Calculated properties

Ag segregant at the coincidence interface between Ir(111) and β-Si3N4(0001), solute occupying the most compressed Ir site, one per 1.60 nm², surface cells matched 25:3, rotated by 30°, Si3N4 strained 3.2% and 3.2% by r²SCAN (remark: not checked against measurements; an idealized interface, with no sites tried inside the Si3N4) => segregation energy from a substitutional site in bulk Ir (negative if bound) -0.04 eV
Nb at the Ir(111)/TiN(111) coincidence interface with Ti-terminated TiN, one solute atom per 1.02 nm², with TiN strained 0.8% and 0.8% to fit a 16:13 surface-cell match at 13.9° rotation by r²SCAN (remark: not checked against measurements; an idealized interface, with no sites tried inside the TiN) => segregation energy from a substitutional site in bulk Ir (negative if bound) (most stable site) 0.18 eV
Mo segregated at the Σ9 (114)[1-10] symmetric tilt grain boundary in fcc Ir, A = 1.25 nm² per solute by RPBE (remark: the same calculation in r2SCAN missed its lab check) => segregation energy from a substitutional site in bulk Ir (negative if bound) (most stable site) -0.33 eV
Co at the Ir(111)/α-Al2O3(0001) coincidence interface with Al-terminated α-Al2O3, solute replacing the most open Ir atom, one per 0.77 nm², 3:1 surface-cell coincidence, 30° rotation, strain on Al2O3 -1.1% and -1.1% by r²SCAN (remark: not checked against measurements; an idealized interface, with no sites tried inside the Al2O3; the cell's two interfaces act on each other across the thin layer) => segregation energy from a substitutional site in bulk Ir (negative if bound) -0.21 eV
Co at the coincidence-site interface formed by joining Ir(111) to Ti(0001), most compressed Ir site substituted, 1.02 nm² of interface per solute atom, supercell of 16:13 surface unit cells, rotated 13.9°, strain on Ti 2.7% and 2.7% by r²SCAN (remark: not checked against measurements; an idealized interface, with no sites tried inside the Ti; the interface's composition is only metastable; a lower structure may exist) => segregation energy from a substitutional site in bulk Ir (negative if bound) -0.13 eV
Si at the coincidence interface of Ir(111) with N-terminated wurtzite AlN(000-1), one solute atom per 0.77 nm², matched at 4:3 surface cells, rotated by 30°, AlN strained by 1% and 1% by r²SCAN (remark: not checked against measurements; an idealized interface, with no sites tried inside the AlN) => segregation energy from a substitutional site in bulk Ir (negative if bound) (most stable site) -1.16 eV
Zr at the coincidence interface of Ir(111) with O-terminated α-quartz SiO2(0001), one solute atom per 0.83 nm², matched at 13:4 surface cells, rotated by 13.9°, SiO2 strained by -0.4% and -0.4% by PBEsol (remark: not checked against measurements; an idealized interface, with no sites tried inside the SiO2; the partner has distorted; may depend strongly on the coverage) => segregation energy from a substitutional site in bulk Ir (negative if bound) (most stable site) -3.73 eV
Ag atom at the coherent Ir/Ru interface with Ir(111) ∥ Ru(0001), substitutional Ir site, distance to interface 1.1 Å, area per solute atom 0.77 nm², surface unit cell ratio 1:1, rotation angle 0°, Ru strain 0.5% and 0.5% by r²SCAN (remark: not checked against measurements; an idealized interface, with no sites tried inside the Ru) => segregation energy from a substitutional site in bulk Ir (negative if bound) 0.18 eV